We ran transition-state theory with Eckart tunneling on PW6B95-D3(BJ)//ωB97X-D3(BJ) on the gas-phase ligand exchange RhCp(CO)2 + Al(CH3)3 → Rh(CH3)(CO)2 + Al(CH3)2Cp (remark: not checked against measurements; in ωB97M-V at 300 °C it's limited by the products' separation, so only an upper bound; part of the path wasn't followed, so the barrier may be higher) and found that its decadic logarithm of the reaction rate constant in cm³ per molecule per second at 100 °C in the high-pressure limit is -28.6, its decadic logarithm of the reaction rate constant in cm³ per molecule per second at 200 °C in the high-pressure limit is -24.3, its decadic logarithm of the reaction rate constant in cm³ per molecule per second at 300 °C in the high-pressure limit is -21.7 and its decadic logarithm of the reaction rate constant in cm³ per molecule per second at 400 °C in the high-pressure limit is -20.5.